Calculated properties

| Crystal | Symmetry | System | Functional | Remark | Result |
|---|---|---|---|---|---|
| ferroelectric lithium niobate | - | arsenic-for-oxygen substitution (AsO) | DD-RSH-CAM | this method missed its lab check | transition level above valence band (+3/+1) 4.32 eV; transition level below conduction band (+3/+1) 1.98 eV; transition level above valence band (+1/-1) 4.73 eV; transition level below conduction band (+1/-1) 1.57 eV |
| free-standing ML InSe containing one (NH)_Se center | - | - | r2SCAN+rVV10 with spin–orbit coupling | such values missed their lab check | transition level above valence band (+1/0) -1.00 eV; transition level below conduction band (+1/0) 3.05 eV; transition level relative to the vacuum level (+1/0) -7.24 eV |
| ordered Ge₀.₂₅Si₀.₇₅ | P4̄m2, #115 | boron-for-silicon substitution (BSi), chemically ordered alloy, 1c position with a first shell of 4 Si at a mean radius of 2.36 Å | HSE06 + a hydrogenic model with r2SCAN's band mass | this method missed its lab check | transition level above valence band (0/-1) 0.03 eV; transition level below conduction band (0/-1) 0.90 eV |
| 4H-silicon carbide | P6₃mc, #186 | sodium-for-silicon substitution (NaSi), Wyckoff 2a site, 4-fold coordinated by C, mean neighbour distance 1.88 Å | G0W0@r2SCAN + r2SCAN relaxation energies | an unsure finite-size correction; the host's gap may be too narrow; not converged with the cell's size; not checked against measurements | transition level above valence band (-2/-3) 2.33 eV |
| hexagonal molybdenum ditelluride | - | arsenic-for-molybdenum substitution (AsMo) | r2SCAN+rVV10 with HSE06 band edges | a charge may not be stable; this method missed its lab check | transition level above valence band (-1/-2) 1.09 eV; transition level below conduction band (-1/-2) 0.10 eV |
| Al₇BN₈ | Cm, #8 | arsenic interstitial defect (Asᵢ), alloy with an ordered atomic arrangement | DD-RSH-CAM | a lower state may be missing; this method missed its lab check | transition level above valence band (+3/+2) 2.75 eV; transition level below conduction band (+3/+2) 3.17 eV; transition level above valence band (+2/+1) 3.12 eV; transition level below conduction band (+2/+1) 2.80 eV; transition level above valence band (-1/-2) 4.93 eV; transition level below conduction band (-1/-2) 0.99 eV |
| wurtzite beryllium oxide | P6₃mc, #186 | titanium-for-beryllium substitution (TiBe) | DD-RSH-CAM | less sure for a partly filled d or f shell; the host's gap may be too wide; this method missed its lab check | transition level above valence band (-1/-4) 10.60 eV; transition level below conduction band (-1/-4) 1.07 eV |
| substitutional Sn on the W site in freestanding 2H-WS₂ monolayer | - | - | dielectric-dependent range-separated hybrid r2SCAN | such values missed their lab check | transition level above valence band (+1/0) 0.62 eV; transition level below conduction band (+1/0) 2.31 eV; transition level relative to the vacuum level (+1/0) -5.81 eV; transition level above valence band (0/-1) 1.56 eV; transition level below conduction band (0/-1) 1.37 eV; transition level relative to the vacuum level (0/-1) -4.88 eV |